First-principles data

| Crystal | Case | Theory | Remark | Short lattice constant of the pseudocubic cell [angstrom] | Second-longest pseudocubic lattice parameter [angstrom] | Largest of the three pseudocubic cell lengths [angstrom] |
|---|---|---|---|---|---|---|
| Y-doped m-HfO<sub>2</sub> (P21/c, 12.5% cation substitution, 3.12% of O sites vacant for charge compensation, dopants filling successive cation planes normal to the polar-phase c axis) | supercell of Hf<sub>28</sub>Y<sub>4</sub>O<sub>62</sub>, σ<sub>ij</sub> = 0 for all components | DFT (LDA) | not checked against measurements | 5.083 | 5.150 | 5.230 |